{"formula": "N_O in a-InGaZnO4", "case": "at an O site originally bonded to Ga at 1.92 Å, Zn at 2.00 Å, Ga at 2.11 Å, In at 2.25 Å", "xc": "HSE06 (relaxed in HSE06)", "remark": "a learned potential made the glass; not checked against measurements, and a related check on crystals missed; one site in one model", "reaction energy Er for occupying the vacant O site from ½N2 (charge state going from 0 to -1, electron chemical potential at the CBM, negative if downhill) [eV]": -0.49, "reaction energy Er for occupying the vacant O site from ½N2 (charge state going from +2 to -1, electron chemical potential at the CBM, negative if downhill) [eV]": -0.18}